Computed values

CoIn2 (I4/mcm), (101) surface, 4.2 Å film / DFT-LDA / ionization potential (IP) 4.37 eV
rhombohedral Gd4O9Sr3 (R3, no. 146), point defect V_O (q = 0) (site 1 of 3), cell size N_atoms = 32 / r2SCAN meta-GGA / net μ_spin per cell 56 μB / maximum site-projected spin moment 6.796 μB
Zr4RuAlC2 (P-6m2), (11-20) surface, 4.9 Å film / r2SCAN meta-GGA / density of states N(E) averaged over approximately EF ± 0.2 eV 0.807 states/eV per atom
cubic FeLiPtTi(110) surface (F-43m, no. 216), film 4.2 angstroms in thickness / DFT (PBEsol) (remark: doubtful) / E_surf 1.69 J m⁻²